DFT results

Compound & Case & Functional & Remark & Result \\
\hline
InGaZnO₄ in a low-density amorphous state at 4.75 g/cm³ & O atom (neighbours Ga at 1.83 Å (which has 4 O), Ga at 1.87 Å (4 O), Zn at 2.06 Å (4 O)), melt-quench model no. 5, without defects, 1 eV smearing, energy calibration from the experimental ZnO peak position & r2SCAN with a full core hole & such values missed their lab check; a learned potential made the glass & photon energy at which the O K-edge absorption cross section first reaches 0.25 Mb 532.27 eV; E_centroid (O K-edge XAS, 528–548 eV) 538.45 eV; energy of the 1st of 3 peaks in the oxygen K-edge X-ray absorption spectrum 535.0 eV; O K-edge NEXAFS peak energy (2nd peak out of 3) 537.5 eV; O K-edge XAS peak energy E_peak (3rd of 3) 540.0 eV \\
amorphous ternary oxide containing gallium and zinc in a mole ratio of 1 to 5 & O atom (neighbours Ga at 1.82 Å (which has 4 O), Zn at 1.97 Å (4 O), Zn at 2.04 Å (4 O), Zn at 2.07 Å (4 O)), melt-quench model no. 5, without defects, 1 eV smearing, energy calibration from the experimental ZnO peak position & LAK with a full core hole on r2SCAN geometries & such values missed their lab check; a learned potential made the glass & photon energy at which the O K-edge absorption cross section first reaches 0.25 Mb 532.56 eV; E_centroid (O K-edge XAS, 528–548 eV) 538.53 eV; X-ray energy at which the O K-edge absorption has its only peak 537.7 eV \\
amorphous multicomponent oxide with In, Ga and Zn cations in a mole ratio of 1:3:6 & O atom (neighbours Zn at 1.95 Å (which has 4 O), Zn at 1.97 Å (4 O), In at 2.14 Å (5 O), In at 2.28 Å (4 O); 3.15 Å from the defect) at an O vacancy (charge 0; the missing O was bonded to 3 In and 1 Zn; nearest metals In at 2.0 Å, Zn at 2.4 Å, In at 2.5 Å, In at 2.5 Å and In at 3.0 Å), broadened by 1 eV, energy scale aligned to the experimental peak of ZnO & r2SCAN with half a core hole & such values missed their lab check; a learned potential made the glass; it may ionize in a larger cell & photon energy at which the O K-edge absorption cross section first reaches 0.25 Mb 530.63 eV; E_centroid (O K-edge XAS, 528–548 eV) 538.17 eV; energy of the 1st of 3 peaks in the oxygen K-edge X-ray absorption spectrum 534.8 eV; O K-edge NEXAFS peak energy (2nd peak out of 3) 537.2 eV; O K-edge XAS peak energy E_peak (3rd of 3) 546.0 eV \\
amorphous In-Ga-Zn oxide (In:Ga:Zn = 1:1:2) & O atom (neighbours Ga at 1.90 Å (which has 4 O), Zn at 2.20 Å (4 O), In at 2.24 Å (6 O), In at 2.25 Å (5 O)), defect-free, quenched sample 7, 1 eV broadening, energy scale calibrated to ZnO's measured peak & LAK with a full core hole on r2SCAN geometries & such values missed their lab check; a learned potential made the glass & photon energy at which the O K-edge absorption cross section first reaches 0.25 Mb 531.99 eV; E_centroid (O K-edge XAS, 528–548 eV) 538.17 eV; energy of the 1st of 3 peaks in the oxygen K-edge X-ray absorption spectrum 533.2 eV; O K-edge NEXAFS peak energy (2nd peak out of 3) 536.8 eV; O K-edge XAS peak energy E_peak (3rd of 3) 542.2 eV \\
amorphous ternary oxide containing gallium and zinc in a mole ratio of 5 to 1 & O atom (neighbours Ga at 1.82 Å (which has 4 O), Ga at 1.85 Å (4 O), Ga at 1.95 Å (5 O)), melt-quench model no. 1, without defects, 1 eV smearing, energy calibration from the experimental ZnO peak position & LAK with a full core hole on r2SCAN geometries & such values missed their lab check; a learned potential made the glass & photon energy at which the O K-edge absorption cross section first reaches 0.25 Mb 533.23 eV; E_centroid (O K-edge XAS, 528–548 eV) 539.06 eV; energy of the 1st of 4 peaks in the oxygen K-edge X-ray absorption spectrum 535.0 eV; O K-edge NEXAFS peak energy (2nd peak out of 4) 538.6 eV; O K-edge XAS peak energy E_peak (3rd of 4) 541.3 eV; location of the 4th of 4 maxima in the O K-edge absorption cross-section 546.6 eV \\
amorphous ternary oxide containing gallium and zinc in a mole ratio of 1 to 1 & O atom (neighbours Ga at 1.86 Å (which has 5 O), Zn at 1.93 Å (4 O), Zn at 1.95 Å (5 O); 3.22 Å from the defect) at an O vacancy (charge +2; the missing O was bonded to 1 Ga and 3 Zn; nearest metals Ga at 2.5 Å, Zn at 2.6 Å, Zn at 2.7 Å, Zn at 2.8 Å and Ga at 3.6 Å), broadened by 1 eV, energy scale aligned to the experimental peak of ZnO & LAK with a full core hole on r2SCAN geometries & such values missed their lab check; a learned potential made the glass; includes a lasting rearrangement of the glass & photon energy at which the O K-edge absorption cross section first reaches 0.25 Mb 531.80 eV; E_centroid (O K-edge XAS, 528–548 eV) 538.55 eV; energy of the 1st of 3 peaks in the oxygen K-edge X-ray absorption spectrum 534.1 eV; O K-edge NEXAFS peak energy (2nd peak out of 3) 536.9 eV; O K-edge XAS peak energy E_peak (3rd of 3) 544.1 eV \\
amorphous ternary oxide containing indium and gallium in a mole ratio of 1 to 5 & O atom (neighbours Ga at 1.83 Å (which has 4 O), Ga at 1.86 Å (4 O), In at 2.15 Å (6 O)), melt-quench model no. 6, without defects, 1 eV smearing, energy calibration from the experimental ZnO peak position & r2SCAN with a full core hole & such values missed their lab check; a learned potential made the glass & photon energy at which the O K-edge absorption cross section first reaches 0.25 Mb 532.79 eV; E_centroid (O K-edge XAS, 528–548 eV) 538.78 eV; energy of the 1st of 3 peaks in the oxygen K-edge X-ray absorption spectrum 534.7 eV; O K-edge NEXAFS peak energy (2nd peak out of 3) 537.1 eV; O K-edge XAS peak energy E_peak (3rd of 3) 540.7 eV \\
amorphous multicomponent oxide with In, Ga and Zn cations in a mole ratio of 2:1:3 & O atom (neighbours In at 2.03 Å (which has 6 O), In at 2.08 Å (5 O), In at 2.08 Å (6 O)), melt-quench model no. 4, without defects, 1 eV smearing, energy calibration from the experimental ZnO peak position & r2SCAN with half a core hole & such values missed their lab check; a learned potential made the glass & photon energy at which the O K-edge absorption cross section first reaches 0.25 Mb 531.42 eV; E_centroid (O K-edge XAS, 528–548 eV) 538.60 eV; energy of the 1st of 2 peaks in the oxygen K-edge X-ray absorption spectrum 533.2 eV; O K-edge NEXAFS peak energy (2nd peak out of 2) 540.6 eV \\
amorphous multicomponent oxide with In, Ga and Zn cations in a mole ratio of 1:4:1 & O atom (neighbours Ga at 1.80 Å (which has 4 O), Ga at 1.81 Å (4 O), Ga at 2.03 Å (6 O)), melt-quench model no. 6, without defects, 1 eV smearing, energy calibration from the experimental ZnO peak position & r2SCAN with half a core hole & such values missed their lab check; a learned potential made the glass & photon energy at which the O K-edge absorption cross section first reaches 0.25 Mb 532.95 eV; E_centroid (O K-edge XAS, 528–548 eV) 539.38 eV; energy of the 1st of 3 peaks in the oxygen K-edge X-ray absorption spectrum 535.6 eV; O K-edge NEXAFS peak energy (2nd peak out of 3) 538.3 eV; O K-edge XAS peak energy E_peak (3rd of 3) 545.6 eV \\
amorphous ternary oxide containing indium and zinc in a mole ratio of 1 to 2 & O atom (neighbours Zn at 2.01 Å (which has 4 O), Zn at 2.01 Å (4 O), Zn at 2.04 Å (4 O), In at 2.21 Å (6 O)), melt-quench model no. 7, without defects, 1 eV smearing, energy calibration from the experimental ZnO peak position & r2SCAN with a full core hole & such values missed their lab check; a learned potential made the glass & photon energy at which the O K-edge absorption cross section first reaches 0.25 Mb 532.05 eV; E_centroid (O K-edge XAS, 528–548 eV) 538.05 eV; X-ray energy at which the O K-edge absorption has its only peak 534.4 eV \\
amorphous ternary oxide containing indium and zinc in a mole ratio of 5 to 1 & O atom (neighbours In at 2.10 Å (which has 5 O), In at 2.14 Å (5 O), In at 2.19 Å (5 O); 3.18 Å from the defect) at an O vacancy (charge +2; the missing O was bonded to 3 In; nearest metals In at 2.3 Å, In at 2.5 Å, In at 3.2 Å, In at 3.6 Å and In at 3.7 Å), broadened by 1 eV, energy scale aligned to the experimental peak of ZnO & LAK with a full core hole on r2SCAN geometries & such values missed their lab check; a learned potential made the glass; includes a lasting rearrangement of the glass & photon energy at which the O K-edge absorption cross section first reaches 0.25 Mb 530.72 eV; E_centroid (O K-edge XAS, 528–548 eV) 538.06 eV; energy of the 1st of 7 peaks in the oxygen K-edge X-ray absorption spectrum 531.8 eV; O K-edge NEXAFS peak energy (2nd peak out of 7) 533.6 eV; O K-edge XAS peak energy E_peak (3rd of 7) 535.1 eV; location of the 4th of 7 maxima in the O K-edge absorption cross-section 537.0 eV \\
amorphous In-Ga-Zn oxide (In:Ga:Zn = 3:2:1) & O atom (neighbours Ga at 1.86 Å (which has 4 O), In at 2.19 Å (6 O), In at 2.36 Å (6 O), In at 2.54 Å (6 O)), defect-free, quenched sample 8, 1 eV broadening, energy scale calibrated to ZnO's measured peak & r2SCAN with half a core hole & such values missed their lab check; a learned potential made the glass & photon energy at which the O K-edge absorption cross section first reaches 0.25 Mb 531.55 eV; E_centroid (O K-edge XAS, 528–548 eV) 538.44 eV; energy of the 1st of 3 peaks in the oxygen K-edge X-ray absorption spectrum 533.9 eV; O K-edge NEXAFS peak energy (2nd peak out of 3) 536.6 eV; O K-edge XAS peak energy E_peak (3rd of 3) 544.7 eV \\
amorphous ternary oxide containing indium and gallium in a mole ratio of 1 to 2 & O atom (neighbours Ga at 1.78 Å (which has 4 O), In at 1.97 Å (4 O); 2.92 Å from the defect) at an O vacancy (charge 0; the missing O was bonded to 2 In and 1 Ga; nearest metals In at 1.8 Å, Ga at 1.8 Å, In at 2.5 Å, Ga at 3.6 Å and Ga at 3.6 Å), broadened by 1 eV, energy scale aligned to the experimental peak of ZnO & r2SCAN with half a core hole & such values missed their lab check; a learned potential made the glass & photon energy at which the O K-edge absorption cross section first reaches 0.25 Mb 530.24 eV; E_centroid (O K-edge XAS, 528–548 eV) 538.42 eV; energy of the 1st of 4 peaks in the oxygen K-edge X-ray absorption spectrum 531.0 eV; O K-edge NEXAFS peak energy (2nd peak out of 4) 534.6 eV; O K-edge XAS peak energy E_peak (3rd of 4) 538.1 eV; location of the 4th of 4 maxima in the O K-edge absorption cross-section 540.9 eV \\
amorphous ternary oxide containing indium and zinc in a mole ratio of 1 to 1 & O atom (neighbours In at 2.02 Å (which has 5 O), In at 2.05 Å (5 O), Zn at 2.09 Å (5 O), Zn at 2.33 Å (5 O); 2.54 Å from the defect) at an O vacancy (charge +2; the missing O was bonded to 3 In and 1 Zn; nearest metals Zn at 1.8 Å, In at 2.5 Å, In at 2.7 Å, In at 2.7 Å and Zn at 3.0 Å), broadened by 1 eV, energy scale aligned to the experimental peak of ZnO & r2SCAN with a full core hole & such values missed their lab check; a learned potential made the glass; includes a lasting rearrangement of the glass & photon energy at which the O K-edge absorption cross section first reaches 0.25 Mb 531.35 eV; E_centroid (O K-edge XAS, 528–548 eV) 538.55 eV; energy of the 1st of 4 peaks in the oxygen K-edge X-ray absorption spectrum 533.0 eV; O K-edge NEXAFS peak energy (2nd peak out of 4) 536.5 eV; O K-edge XAS peak energy E_peak (3rd of 4) 540.6 eV; location of the 4th of 4 maxima in the O K-edge absorption cross-section 546.1 eV \\
amorphous multicomponent oxide with In, Ga and Zn cations in a mole ratio of 1:2:1 & mean spectrum of 8 random O atoms, melt-quench model no. 5, without defects, 1 eV smearing, energy calibration from the experimental ZnO peak position & LAK with a full core hole on r2SCAN geometries & such values missed their lab check; a learned potential made the glass & photon energy at which the O K-edge absorption cross section first reaches 0.25 Mb 532.24 eV; E_centroid (O K-edge XAS, 528–548 eV) 538.69 eV; X-ray energy at which the O K-edge absorption has its only peak 534.5 eV \\
amorphous Ga₂O₃ & O atom (neighbours Ga at 1.89 Å (which has 4 O), Ga at 1.91 Å (4 O), Ga at 2.01 Å (5 O); 1.68 Å from the defect) at an O vacancy (charge +2; the missing O was bonded to 3 Ga; nearest metals Ga at 1.6 Å, Ga at 2.0 Å, Ga at 2.1 Å, Ga at 3.6 Å and Ga at 3.6 Å), broadened by 1 eV, energy scale aligned to the experimental peak of ZnO & r2SCAN with half a core hole & such values missed their lab check; a learned potential made the glass; includes a lasting rearrangement of the glass & photon energy at which the O K-edge absorption cross section first reaches 0.25 Mb 532.50 eV; E_centroid (O K-edge XAS, 528–548 eV) 538.84 eV; energy of the 1st of 3 peaks in the oxygen K-edge X-ray absorption spectrum 536.6 eV; O K-edge NEXAFS peak energy (2nd peak out of 3) 540.9 eV; O K-edge XAS peak energy E_peak (3rd of 3) 546.9 eV \\
amorphous In-Zn oxide (In:Zn = 2:1) & O atom (neighbours Zn at 2.07 Å (which has 4 O), In at 2.14 Å (6 O), In at 2.18 Å (5 O), In at 2.25 Å (5 O)), defect-free, quenched sample 3, 1 eV broadening, energy scale calibrated to ZnO's measured peak & LAK with a full core hole on r2SCAN geometries & such values missed their lab check; a learned potential made the glass & photon energy at which the O K-edge absorption cross section first reaches 0.25 Mb 531.47 eV; E_centroid (O K-edge XAS, 528–548 eV) 538.43 eV; energy of the 1st of 3 peaks in the oxygen K-edge X-ray absorption spectrum 533.3 eV; O K-edge NEXAFS peak energy (2nd peak out of 3) 540.4 eV; O K-edge XAS peak energy E_peak (3rd of 3) 544.2 eV \\
amorphous multicomponent oxide with In, Ga and Zn cations in a mole ratio of 2:3:1 & O atom (neighbours Ga at 1.76 Å (which has 3 O), In at 2.06 Å (6 O), Zn at 2.17 Å (5 O); 3.11 Å from the defect) at an O vacancy (charge +2; the missing O was bonded to 2 In and 2 Ga; nearest metals Ga at 2.4 Å, In at 2.5 Å, Ga at 2.6 Å, In at 2.9 Å and In at 3.6 Å), broadened by 1 eV, energy scale aligned to the experimental peak of ZnO & r2SCAN with half a core hole & such values missed their lab check; a learned potential made the glass & photon energy at which the O K-edge absorption cross section first reaches 0.25 Mb 530.55 eV; E_centroid (O K-edge XAS, 528–548 eV) 538.79 eV; energy of the 1st of 4 peaks in the oxygen K-edge X-ray absorption spectrum 534.4 eV; O K-edge NEXAFS peak energy (2nd peak out of 4) 535.9 eV; O K-edge XAS peak energy E_peak (3rd of 4) 537.8 eV; location of the 4th of 4 maxima in the O K-edge absorption cross-section 545.2 eV \\
amorphous ternary oxide containing indium and gallium in a mole ratio of 2 to 1 & O atom (neighbours In at 2.07 Å (which has 5 O), In at 2.08 Å (5 O), In at 2.11 Å (6 O)), melt-quench model no. 6, without defects, 1 eV smearing, energy calibration from the experimental ZnO peak position & r2SCAN with half a core hole & such values missed their lab check; a learned potential made the glass & photon energy at which the O K-edge absorption cross section first reaches 0.25 Mb 531.15 eV; E_centroid (O K-edge XAS, 528–548 eV) 538.54 eV; energy of the 1st of 4 peaks in the oxygen K-edge X-ray absorption spectrum 533.1 eV; O K-edge NEXAFS peak energy (2nd peak out of 4) 538.3 eV; O K-edge XAS peak energy E_peak (3rd of 4) 543.9 eV; location of the 4th of 4 maxima in the O K-edge absorption cross-section 546.9 eV \\
amorphous ternary oxide containing gallium and zinc in a mole ratio of 2 to 1 & O atom (neighbours Ga at 1.86 Å (which has 4 O), Ga at 1.87 Å (4 O), Ga at 1.91 Å (4 O)), melt-quench model no. 7, without defects, 1 eV smearing, energy calibration from the experimental ZnO peak position & r2SCAN with a full core hole & such values missed their lab check; a learned potential made the glass & photon energy at which the O K-edge absorption cross section first reaches 0.25 Mb 533.02 eV; E_centroid (O K-edge XAS, 528–548 eV) 539.08 eV; energy of the 1st of 2 peaks in the oxygen K-edge X-ray absorption spectrum 535.3 eV; O K-edge NEXAFS peak energy (2nd peak out of 2) 543.4 eV \\